DFT results

Within SevenNet-0 (machine-learned potential), Pb$_7$STe$_6$ (C2/m, #12) is found to have a bulk modulus of 38 GPa.